Computed values

GGA-PBE gives a (0001)-oriented hcp cobalt metal surface (film thickness 14.1 Å) a density of states within about 0.2 eV of the Fermi level of 0.894 states/eV per atom, a spin polarisation near the Fermi level of -64.96 % and a largest spin moment on one atom of 1.751 μB. GGA-PBE predicts that YVRu2 (P4/mmm, No. 123) has a density of states within about 0.2 eV of the Fermi level of 0.752 states/eV per atom and a mean Fermi velocity of 2.766 10⁵ m/s. GGA-PBE gives ε-FeSi-type nickel monosilicide a density of states within about 0.2 eV of the Fermi level of 0.330 states/eV per atom. GGA-PBE predicts that rock-salt hafnium mononitride (Fm-3m, No. 225) has a density of states within about 0.2 eV of the Fermi level of 0.302 states/eV per atom and a mean Fermi velocity of 10.93 10⁵ m/s.